DFT results

At the r2SCAN ΔSCF on r2SCAN+rVV10 geometries level, a surface O atom (bonded to 2 H and 2 La; donating 2 H bonds to O; 0.3 Å above the adsorbate-free surface's top heavy atom) beside reacted HBr (split into Br (on La) and H (on O)) on La2O3(0001) (hexagonal, hydroxylated, 10.0 OH/nm²) (coverage 0.83 per nm²) (remark: its lab check passed, but had no case like this; one of several forms of this termination; the surface is metastable, as it has a lower form; the substrate's O line converged slowly; other products may be lower) shows an initial-state part of the O 1s shift (relative to the substrate's own line) of 2.13 eV.
At the r2SCAN ΔSCF on r2SCAN+rVV10 geometries level, an O atom (bonded to C; one of 7 alike) of intact adsorbed Co2(CO)8 on CoSi2(111) without adsorbates, its outer trilayer consisting of one Co plane between two Si planes (coverage 0.91 per nm²) (remark: not checked against measurements; at best metastable, as a reacted form is lower) shows an initial-state part of the O 1s shift (relative to O bonded to C in gaseous Co2(CO)8, a mean over 6 such atoms, after adding the adsorbate-free surface's work function) of 0.33 eV.